DFT (r2SCAN) gives Mn2Fe5 in P-1 a Bader volume averaged over Mn sites of 12.0 Å^3 and a Bader volume averaged over Fe sites of 12.5 Å^3.
DFT (r2SCAN) predicts that Ca3Ni6Zn2 in Im-3m has a Bader volume averaged over Ca sites of 13.9 Å^3, a Bader volume averaged over Ni sites of 15.4 Å^3 and a Bader volume averaged over Zn sites of 17.2 Å^3.
DFT (r2SCAN) predicts that Zr2Ti5Ni2Al in P4/mbm has a Bader volume averaged over Zr sites of 19.0 Å^3, a Bader volume averaged over Ti sites of 13.4 Å^3, a Bader volume averaged over Ni sites of 20.7 Å^3 and a Bader volume averaged over Al sites of 24.8 Å^3.
DFT (r2SCAN) gives Ca4NiAg in C2/c a Bader volume averaged over Ca sites of 19.7 Å^3, a Bader volume averaged over Ni sites of 41.2 Å^3 and a Bader volume averaged over Ag sites of 56.0 Å^3.
r²SCAN+rVV10 predicts that FeTaSe3 in Cmc21 has a Bader volume averaged over Fe sites of 12.8 Å^3, a Bader volume averaged over Ta sites of 13.6 Å^3 and a Bader volume averaged over Se sites of 27.3 Å^3.
DFT (r2SCAN) gives tetragonal bismuth titanate a Bader volume averaged over Bi sites of 17.6 Å^3, a Bader volume averaged over Ti sites of 6.7 Å^3 and a Bader volume averaged over O sites of 12.3 Å^3.
DFT (r2SCAN) gives BaNi5Si3 in Cmcm a Bader volume averaged over Ba sites of 22.8 Å^3, a Bader volume averaged over Ni sites of 13.2 Å^3 and a Bader volume averaged over Si sites of 14.1 Å^3.
DFT (r2SCAN) predicts that Sr2TlSi2 in Cmmm has a Bader volume averaged over Sr sites of 20.7 Å^3, a Bader volume averaged over Tl sites of 42.7 Å^3 and a Bader volume averaged over Si sites of 28.0 Å^3.
r²SCAN+rVV10 gives Y4SnBiN in Cmcm a Bader volume averaged over Y sites of 17.3 Å^3, a Bader volume averaged over Sn sites of 45.5 Å^3, a Bader volume averaged over Bi sites of 45.0 Å^3 and a Bader volume averaged over N sites of 15.5 Å^3.
r²SCAN+rVV10 predicts that Li2CaZrCl8 in P-1 has a Bader volume averaged over Li sites of 3.7 Å^3, a Bader volume averaged over Ca sites of 13.4 Å^3, a Bader volume averaged over Zr sites of 11.6 Å^3 and a Bader volume averaged over Cl sites of 33.3 Å^3.
DFT (r2SCAN) gives SrCe(AsO4)2 in I-4 a Bader volume averaged over Sr sites of 15.2 Å^3, a Bader volume averaged over Ce sites of 15.4 Å^3, a Bader volume averaged over As sites of 7.1 Å^3 and a Bader volume averaged over O sites of 13.4 Å^3.
r²SCAN+rVV10 predicts that K3LaY2Se6 in C2/m has a Bader volume averaged over K sites of 21.4 Å^3, a Bader volume averaged over La sites of 21.9 Å^3, a Bader volume averaged over Y sites of 15.5 Å^3 and a Bader volume averaged over Se sites of 39.8 Å^3.